Calculated properties

Task: estimate the r²SCAN result for Mn-doped β-Ga2O3 (C2/m, 4.17% of Ga sites substituted, 1.6×10²¹ cm⁻³) (neutral impurity under periodic boundary conditions, site surrounded by 6 O, site-symmetry group m (Cs), cell held at the undoped r2SCAN lattice, without spin-orbit coupling) (remark: not checked against measurements; another form is close in energy, and other methods may prefer it).
Answer: mean energy of the 2nd-lowest spin-minority Mn d-like level in the CB above the VB edge 5.66 eV, onset of the second-lowest minority-spin Mn-d level in the conduction band above E_VBM 5.38 eV, highest energy of the second-lowest minority-spin manganese d level in the conduction band above the valence-band top 6.04 eV, occupation of the second-lowest Mn-d state within the conduction band (minority-spin channel) 0.0 % and Mn-projected weight of the second-lowest minority-spin Mn d level in the conduction band 58 %